Within PET-OMat-S (machine-learned potential), Y6Ni6Al2Ga (space group #71) is found to have a polycrystalline transverse sound velocity of 2.315 km/s and a θD from the mean sound velocity of 291.3 K.